Calculated properties

Formula & Space group & System & Method & Formation enthalpy [eV] \\
\hline
InSnSe3 & - & neutral Sn-on-Se antisite in a sheet, 30-atom cell, from the pure elements & PET-OMAD-S (machine-learned potential) & 0.5 \\
Al₆NiRu₃ & Amm2 & neutral missing ruthenium atom (next to 9 Al, 4 Ni and 1 Ru), 30-atom cell, from the pure elements & PET-MAD-S 1.6 (machine-learned potential) & 1.8 \\